Simulation summary

At the PET-MAD-S 1.6 (machine-learned potential) level, the (001) surface of A15 Mo (8.1 Å film) shows a surface energy of 2.9 J/m2. In the lab, Mo (Im-3m) shows a mean surface energy of 1.96 J/m² (solid-vapor, at the melting point).
At the r2SCAN level, the (11-20) surface of BaAgBi (space group P-6m2, No. 187) (9.7 Å film) shows a surface energy of 0.6 J/m2.
According to vdW-DF-cx, the (001) surface of TaPt2 (space group Immm, No. 71) (12.7 Å film) (remark: doubtful: it includes the strain energy of another functional's geometry) has a surface energy of 2.9 J/m2.
According to optB86b-vdW, the (10-10) surface of Ba2RhNi2 (space group R-3m, No. 166) (3.7 Å film) (remark: doubtful: it includes the strain energy of another functional's geometry) has a surface energy of 0.8 J/m2.
At the r2SCAN level, the (100) surface of TaNi5 (space group C2/m, No. 12) (11.4 Å film) shows a surface energy of 2.6 J/m2.
At the PET-OMAD-S (machine-learned potential) level, the (001) surface of PtSn4 (space group P4/nbm, No. 125) (11.2 Å film) shows a surface energy of 0.4 J/m2.
At the HISS level, the (010) surface of Cd5SSe2Te2 (space group Cm, No. 8) (4.4 Å film) (remark: doubtful: it includes the strain energy of another functional's geometry) shows a surface energy of 0.3 J/m2.
At the MACE-MPA-0 (machine-learned potential) level, the (001) surface of PbZrO3 (space group P21/c, No. 14) (11.3 Å film) shows a surface energy of 0.5 J/m2.
According to HSE06, the (010) surface of ZrTiNbN3 (space group C2/c) (14.0 Å film) (remark: doubtful: it includes the strain energy of another functional's geometry) has a surface energy of 2.5 J/m2.
At the HSE06 level, the (11-20) surface of Ca4La (space group R-3m, No. 166) (5.7 Å film) (remark: doubtful: it includes the strain energy of another functional's geometry) shows a surface energy of 0.6 J/m2.
At the r²SCAN+rVV10 level, the (100) surface of BaCo2B2 (space group I4/mmm) (12.6 Å film) shows a surface energy of 2.1 J/m2.
At the r²SCAN+rVV10 level, the (010) surface of In2MnTeO8 (space group Cmmm, No. 65) (10.4 Å film) shows a surface energy of 0.8 J/m2.
At the LDA level, the (100) surface of YMn2B2 (space group I4/mmm, No. 139) (3.4 Å film) (remark: doubtful: it includes the strain energy of another functional's geometry) shows a surface energy of 3.0 J/m2.
According to r2SCAN, the (010) surface of Co3PdNi (space group Cmcm) (11.2 Å film) has a surface energy of 1.7 J/m2.
At the WC level, the (110) surface of TiNb2Sn (space group F-43m) (7.0 Å film) (remark: doubtful: it includes the strain energy of another functional's geometry) shows a surface energy of 2.0 J/m2.
At the r²SCAN+SOC level, the (100) surface of Cu3Sn (space group I4/mmm, No. 139) (7.7 Å film) shows a surface energy of 1.1 J/m2.
According to r2SCAN, the (100) surface of EuRhSi3 (space group I4mm) (6.2 Å film) (remark: doubtful: it includes the strain energy of another functional's geometry) has a surface energy of 1.2 J/m2.
According to r²SCAN+SOC, the (11-20) surface of Y3AsS2 (space group P-3m1, No. 164) (3.9 Å film) (remark: doubtful: it includes the strain energy of another functional's geometry) has a surface energy of 1.2 J/m2.
At the r²SCAN+rVV10 level, the (001) surface of Bi2SSe2 (space group Pnma, No. 62) (11.5 Å film) shows a surface energy of 0.4 J/m2.
At the r2SCAN level, the (001) surface of Ba2HfO4 (space group I4/mmm) (13.3 Å film) shows a surface energy of 0.6 J/m2.
According to HSE06, the (100) surface of TaNb6 (space group I4/mmm, No. 139) (6.5 Å film) (remark: doubtful: it includes the strain energy of another functional's geometry) has a surface energy of 2.6 J/m2.
At the PBEsol level, the (100) surface of Ni2AgSn (space group Ama2, No. 40) (4.4 Å film) shows a surface energy of 1.1 J/m2.
According to r2SCAN, the (110) surface of Ta4Mo5 (space group I4/mmm, No. 139) (20.3 Å film) has a surface energy of 2.8 J/m2.
According to HSE06, the (100) surface of NiNbO4 (space group I41md, No. 109) (9.8 Å film) (remark: doubtful: it includes the strain energy of another functional's geometry) has a surface energy of 0.6 J/m2.
According to MS-PBEl, the (001) surface of UB12 (space group Fm-3m, No. 225) (11.1 Å film) (remark: doubtful: it includes the strain energy of another functional's geometry) has a surface energy of 4.2 J/m2.
At the PBEsol level, the (010) surface of Fe3Al2 (space group Fdd2) (12.3 Å film) (remark: doubtful: the cells may differ in a second way, such as a distortion that only some of them made, so their differences needn't come from the stated change) shows a surface energy of 2.0 J/m2.
At the MACE-MPA-0 (machine-learned potential) level, the (001) surface of RhCo (space group C2/m, No. 12) (17.3 Å film) shows a surface energy of 2.3 J/m2.
At the GAM level, the (10-10) surface of Ca2Ag (space group P-62m, No. 189) (14.1 Å film) (remark: doubtful: it includes the strain energy of another functional's geometry) shows a surface energy of 0.7 J/m2.
At the r2SCAN level, the (110) surface of Rh4Co (space group I4/m, No. 87) (12.5 Å film) shows a surface energy of 2.7 J/m2.
At the PET-OMat-S (machine-learned potential) level, the (100) surface of V2In (space group I4/mmm, No. 139) (7.9 Å film) shows a surface energy of 2.0 J/m2.
At the HSE06 level, the (10-10) surface of Hf2NbC3 (space group P-3m1, No. 164) (11.1 Å film) (remark: doubtful: it includes the strain energy of another functional's geometry) shows a surface energy of 3.8 J/m2.
According to MS0, the (110) surface of BaAg2Sb2 (space group P4/nmm, No. 129) (7.2 Å film) (remark: doubtful: it includes the strain energy of another functional's geometry) has a surface energy of 0.6 J/m2.